Calculated properties

Task: estimate the r2SCAN+rVV10 result for Cd4Te2SeS (space group I-4).
Answer: G-modulus 14 GPa and E-modulus 40 GPa